Simulation summary

Compound, Space group, Case, Method, Result
GeSnS₃Te, "P3m1, trigonal", -, HSE06+D3(BJ), calculated VBM–CBM gap 0.00 eV
RbScTe₂, "P6₃/mmc, hexagonal", biaxially strained by -0.8% in the (0001) plane, DD-PBE0, calculated minimum vertical band gap 2.205 eV